[r2SCAN] EuCu4P3 (space group P4/mmm, tetragonal): modulus of rigidity (G) = 57.1 GPa, modulus of elasticity in tension = 146 GPa, transverse contraction ratio = 0.28, ρ_calc = 6.94 g/cc, B = 111 GPa, universal anisotropy index A^U = 0.37
[r2SCAN+rVV10 shifted to the HSE06 gap] C28H24CoN4O10 (space group P-1): refractive index at 589 nm in a direction 30° from the a axis = 1.59, RI at 589 nm (vibration direction 26° from b) = 1.82, n(589 nm) at 31° from c = 2.42
[HSE06] Rb2AgMg2F7 (space group I4/mmm, tetragonal): calculated Eg^dir = 5.62 eV, calculated band gap including spin-orbit coupling = 5.29 eV, calculated direct band gap with SOC = 5.44 eV
[r2SCAN shifted to the HSE06 gap] Rb2InRhO4 (space group P-3m1, trigonal): long-wavelength limit of the optical refractive index n∞ = 2.14, optical dielectric constant = 4.56, index of refraction n for 589 nm light = 2.23, double refraction at long wavelengths = 0.236, birefringence Δn at 589 nm = 0.304, Abbe value = 14
[r2SCAN] YAgIn (space group Pnma): calculated bandgap energy = 0.00 eV
[r2SCAN+rVV10] ZnScInTe3 (space group Cmcm, orthorhombic): minimum Zn–Te interatomic distance = 2.62 angstrom, minimum Sc–Te interatomic distance = 2.95 angstrom, minimum In–Te interatomic distance = 3.42 angstrom
[r2SCAN+U] MgV3O(PO4)3 (space group P21): magnetic moment per atom = 0.30 μ_B/atom
[r2SCAN+rVV10] KCe2Se4 (space group Imma, orthorhombic): magnetic moment per atom = 0.14 μ_B/atom